crystal & space group & system & method & work function φ [eV] \\
\hline
(10-10)-oriented CoTi5 surface & #194 & 4.7 Å film & r²SCAN & 3.88 \\